GaP, (O_P–H_i) defect complex, 0 charge state, C_3v configuration | HSE06 at r²SCAN's lattice (remark: the cell may be too small) | length of the H–Ga bond at the defect center in a supercell of 64 lattice sites with single-k-point sampling 1.533 Å | length of the O–H bond at the defect center in a supercell of 64 lattice sites with single-k-point sampling 1.955 Å